Calculated properties

Compound	Symmetry	System	Method	Remark	Result
GaP	F-43m	interstitial Ni at the P core of the perfect 60° dislocation, Burgers vector 1/2⟨110⟩, line along ⟨110⟩, glide plane (111), core structure: glide set, with a 5/7 ring and a single period, one defect per 15.4 Å of line	HSE06 on r²SCAN geometries	the same calculation in r2SCAN missed its lab check in Si	Eb to the dislocation (q = 0, Eb > 0 attractive) 1.34 eV
tantalum metal	Im-3m	N in an interstitial site at the mixed dislocation with b = (1/2)⟨111⟩ and a 71° angle between line and Burgers vector, 1/2⟨111⟩(110) slip system, dislocation line along ⟨111⟩, one defect every 8.5 Å along the dislocation	DFT-PBEsol	the same calculation in r2SCAN missed its lab check	binding energy to the dislocation (positive = attractive) 0.33 eV
gallium(III) arsenide	F-43m	interstitial O at the Ga core of the vacancy-type Frank partial dislocation, 1/3⟨111⟩ partial dislocation, line along ⟨110⟩, fault in the (111) plane, core configuration of lowest energy found, periodic images of the defect 16.0 Å apart along the line	HSE06 on r²SCAN geometries	the same calculation in r2SCAN missed its lab check in Si	Eb to the dislocation (q = 0, Eb > 0 attractive) 1.40 eV; Eb to the dislocation (q = -2, Eb > 0 attractive) 2.05 eV
C	Fd-3m	interstitial Li at the 30° Shockley partial, Burgers vector 1/6⟨112⟩, line along ⟨110⟩, glide plane (111), core structure: glide set, with its core atoms paired along the line, one defect per 10.1 Å of line	HSE06 on r²SCAN geometries	the same calculation in r2SCAN missed its lab check in Si	Eb to the dislocation (q = +1, Eb > 0 attractive) 2.78 eV